Calculated properties

With PBEsol, we obtain for Zn2CdSn3O6 in Cm, No. 8 a hole effective mass (harmonic mean over directions) of 0.345 m0 and an energy of mixing ΔE_mix (reference states: CdSnO2 and ZnSnO2, both in space group Cm) of 9.607 meV per atom.